Calculated properties

β-PbO2 [P42/mnm], +1% biaxial strain in the (110) plane by B3LYP → energy relative to the unstrained cell 2.704 meV/atom, mean in-plane stress, positive in tension 2.964 GPa
CdSe5Zn4 [R3m] by TPSS (remark: doubtful: it includes the strain energy of another functional's geometry) → energy of formation -0.64 eV per atom